Computed values

Compound; Symmetry; System; Method; net magnetic moment μ [μ_B/atom]
MnAsSe; -; (001) film, about 8 Å thick (on the ordered crystal's own axes), with P for the outermost As; HISS; 0.89
ZnIr3Fe2; P4/mmm; (101) surface plane, 7.8 Å thin film; DFT-PBEsol; 0.85
CoCr3; Pm-3n; -; r2SCAN-L; 0.54
CePt3B; Pm-3m; -; DFT-r2SCAN; 0.10